formula & case & theory & remark & stable charge state at the VBM of 4H-SiC [e] & stable charge q for a Fermi energy at the 4H-SiC conduction-band edge [e] \\
\hline
O on C's site near the interface of SiO2 on the polar faces of 4H-SiC & 6.2 Å into the 4H-SiC from interface 2, the C face, (000-1), of 4H-SiC against SiO2, at a site bonded to 4 Si & TASK & one site in one model; shallow levels aren't counted & 2 & 0.00 \\
interstitial O near the interface of Al2O3 on 4H-SiC(0001) & 0.4 Å into the amorphous Al2O3 from interface 2, the C face, (000-1), of 4H-SiC against Al2O3, bonded to 1 C + 2 Si at charge +2, bonded to 1 Al + 1 C at charge -2 & DFT-r2SCAN & one site in one model; shallow levels aren't counted; includes a wider rearrangement of the stack; involves a charge that breaks a bond of the interface's own & 0.00 & -2 \\